Simulation summary

MoAg (P21/m), (010) facet, thickness t = 8.2 Å; GGA-PBEsol; surface energy 2.03 J/m2
manganese monotelluride (Fm-3m), (110) facet, thickness t = 7.9 Å; GGA-PBEsol (remark: not the ground state); surface energy 0.63 J/m2
ZrTi3O8 (Cmmm), (100) surface, 9.7 Å film; GGA-PBE (remark: doubtful: it includes the strain energy of another functional's geometry); surface energy 0.75 J/m2
AlCu2InO4 (P-3m1), (11-20) surface, 6.2 Å film; r2SCAN meta-GGA; surface energy 0.84 J/m2